Calculated properties

Within PBEsol ΔSCF on r²SCAN+rVV10 geometries, an O atom (in C4H9O; bonded to C, and to Hf of the surface) of reacted tBuOH (split into C4H9O (on Hf) and H (on O)) on bare monoclinic HfO2(-111) (coverage 0.76 per nm²) (remark: its lab check passed, but had no case like this; other products may be lower) is found to have a core-level O 1s binding energy (from the vacuum level of the adsorbate-free surface, calibrated to one measured line) of 535.75 eV and a core-level O 1s binding-energy shift (relative to the substrate's own line) of 0.10 eV.